## TiMoN (space group #43)
DFT-PBE results
remark: doubtful: it includes the strain energy of another functional's geometry
ΔE vs. Imma order: -1.546 meV/atom

## MgSnO₂ (space group #99)
PBE+D3(BJ) results
ΔE vs. Imma order: 24.34 meV/atom